Simulation summary

Compound & Space group & Theory & Electron occupation of the 4p subshell per gallium atom & Gallium 4p band centre (filled states only, Fermi level at zero) [eV] \\
\hline
orthorhombic Zr$_{2}$TiGa$_{2}$ & Immm, orthorhombic & r²SCAN & 2.5 & -2.26 \\